First-principles data

amorphous silicon lanthanum aluminum oxide (Si0.66La0.24Al0.1O1.83); r2SCAN+rVV10 (remark: a learned potential made the glass); mass density 3.434 g cm⁻³; Young's modulus 65.9 GPa; average cation coordination number 4.65; average distance between bonded atoms 1.942 Å; energy of formation ΔE_f -3.20 eV atom⁻¹